First-principles data

[rev-vdW-DF2] Cd_W defect in a free-standing 2H-WS2 monolayer: equilibrium charge state at midgap = 0.00 e
[rev-vdW-DF2] rhenium adatom on a free-standing trigonal-prismatic (2H) WSe2 monolayer: equilibrium charge state at midgap = 0.00 e